Compound & Symmetry & Theory & Result \\
\hline
MgMnSe$_{2}$ & R3m & r2SCAN+rVV10 & largest sphere-integrated spin magnetic moment 4.27 μ_B \\
AgSn(SO$_{4}$)$_{2}$ & R$\bar{3}$ & DFT-r2SCAN & largest sphere-integrated spin magnetic moment 0.22 μ_B \\
HfVAu4 & P4/mmm & DFT-r2SCAN & largest sphere-integrated spin magnetic moment 2.27 μ_B \\
SrIrO$_{4}$ & Cmc2$_{1}$ & DFT-r2SCAN & largest sphere-integrated spin magnetic moment 0.91 μ_B; stabilization energy of the best altermagnetic state over the best competing magnetic state -25 meV per magnetic atom \\
Ti$_{2}$Co$_{2}$Au & P4/mbm & DFT-r2SCAN & largest sphere-integrated spin magnetic moment 0.71 μ_B; splitting between spin-up and spin-down bands averaged over the top 1 eV of filled states 0.048 eV; mean spin splitting ⟨ΔE$_{s}$⟩ of the empty bands (lowest 1 eV) 0.065 eV; maximal spin polarization P of the charge current 49 % \\
La$_{3}$Fe$_{2}$Ru$_{4}$ & P$\bar{1}$ & DFT-r2SCAN & largest sphere-integrated spin magnetic moment 2.95 μ_B \\
Lu$_{2}$Fe$_{3}$Si$_{5}$ & P4/mnc & DFT-r2SCAN & largest sphere-integrated spin magnetic moment 0.63 μ_B; splitting between spin-up and spin-down bands averaged over the top 1 eV of filled states 0.020 eV; mean spin splitting ⟨ΔE$_{s}$⟩ of the empty bands (lowest 1 eV) 0.031 eV; maximal spin polarization P of the charge current 8 %; stabilization energy of the best altermagnetic state over the best competing magnetic state 1.5 meV per magnetic atom \\
Eu$_{2}$LuNbO$_{6}$ & P2$_{1}$/c & DFT-r2SCAN & largest sphere-integrated spin magnetic moment 6.62 μ_B; stabilization energy of the best altermagnetic state over the best competing magnetic state -4.0 meV per magnetic atom \\